Calculated properties

* (1 1 0)-oriented MnRu surface (Pm-3m): r2SCAN γ_surf 2.46 J/m²
* (11-20)-oriented La3Cu2InO9 surface (P-3c1): r2SCAN+U γ_surf 1.10 J/m²
* (1 1 0)-oriented Mo3Mn surface (Fm-3m): r2SCAN γ_surf 2.62 J/m²
* (01-15)-oriented NbMn2C2 surface (R-3m): r2SCAN γ_surf 1.68 J/m²
* (0 0 1)-oriented FeNi2Ge3 surface (Pnma): r2SCAN γ_surf 1.59 J/m²
* (10-13)-oriented Nb2Mn3Be surface (P63/mmc): r2SCAN γ_surf 2.43 J/m²
* (1 0 0)-oriented AgFe4F14 surface (P21/m): r2SCAN+U γ_surf 0.20 J/m²
* (1 0 0)-oriented KNaRu2O6 surface (P4/mmm): r2SCAN (remark: may be polar) γ_surf 0.85 J/m²
* Lu5Cu3O12 (I213), (211) surface: r2SCAN+U γ_surf 0.97 J/m²
* (1 1 0)-oriented BiPa2S6 surface (P-1): r2SCAN+rVV10 γ_surf 0.58 J/m²
* sodium ferrite (NaFeO2) (Fdd2), (1 1 0) facet: r2SCAN γ_surf 0.77 J/m²
* (11-20)-oriented NbV3Cr4Al4 surface (P-3m1): PBEsol γ_surf 2.39 J/m²
* (0001)-oriented SrCdInSb2 surface (R-3m): r2SCAN+rVV10 γ_surf 0.54 J/m²
* (-1 1 3)-oriented Na3MgTaO5 surface (P-1): r2SCAN+rVV10 γ_surf 0.96 J/m²
* (11-22)-oriented Sc2Hf2Fe5Co3 surface (P-6m2): r2SCAN γ_surf 2.32 J/m²
* CdZn2TeSe2 (Cc), (33-1) surface: r2SCAN+rVV10 γ_surf 0.44 J/m²
* (2 0 1)-oriented Lu2Ni9Al surface (Cmmm): r2SCAN γ_surf 2.18 J/m²
* (1 1 0)-oriented Ni4Pd surface (Immm): r2SCAN+rVV10 γ_surf 2.14 J/m²
* CaBe4CN2 (Amm2), (001) surface: r2SCAN (remark: may be polar) γ_surf 1.52 J/m²
* ZrMn2Ru3 (P-3m1), (10-12) surface: r2SCAN γ_surf 2.06 J/m²
* (11-21)-oriented CsAg(NO3)F surface (P-6m2): r2SCAN γ_surf 0.19 J/m²
* BiPO4 (P31m), (20-21) surface: r2SCAN (remark: perhaps lowered by a distortion) γ_surf 0.20 J/m²
* (20-21)-oriented Ti2MnSb3 surface (P63/mmc): r2SCAN γ_surf 1.03 J/m²
* (11-20)-oriented Co2Pd3CuZn6 surface (P-3m1): PBEsol γ_surf 1.53 J/m²
* (0 0 1)-oriented Ba3Mn2As2Te2 surface (I4/mmm): r2SCAN+rVV10 (remark: may be polar) γ_surf 1.47 J/m²
* (0 0 1)-oriented MgB2C2 surface (Cmce): r2SCAN γ_surf 1.65 J/m²
* SrO2 (P1), (01-3) surface: r2SCAN (remark: may be polar) γ_surf 0.41 J/m²
* (0 0 1)-oriented Cs10Rb2TiPb5Sn3S4 surface (P1): r2SCAN+rVV10 γ_surf 0.14 J/m²
* aluminum oxyhydroxide (AlO(OH)) (Pmn21), (0 1 0) facet: r2SCAN γ_surf 0.64 J/m² [experiment: AlO(OH) (boehmite, Cmcm): mean surface energy = 0.5 J/m² (surface enthalpy)]
* (11-21)-oriented TaNb3Be4B4 surface (P-6m2): r2SCAN γ_surf 3.65 J/m²
* (10-11)-oriented FeGa2Al6 surface (P-62m): r2SCAN γ_surf 1.08 J/m²
* (2 0 1)-oriented AuCd surface (P213): r2SCAN γ_surf 0.74 J/m²